Calculated properties

compound & space group & theory & remark & energy of mixing from Sc2PdAg and Sc2PdLi in the Fm-3m structure [meV/atom] \\
\hline
Sc6Pd3LiAg2 & Immm, no. 71 & LDA & doubtful: it includes the strain energy of another functional's geometry & -1.345 \\